Calculated properties

[r²SCAN+rVV10] Au_4 on W(110)-(2×1)-O (0.5 ML, threefold hollow sites), lowest heaped or upright form: shortest Au-Au distance in the cluster = 2.63 Å, shortest adsorbate–W(surface) distance = 2.70 Å, sum of the Bader charges of the cluster atoms = -1.05 e, μ_spin(cluster), Hirshfeld = 0.0 μB, cluster–support adhesion energy, E_adh (gas-phase cluster fixed in the adsorbed geometry as reference, positive for binding) = 7.68 eV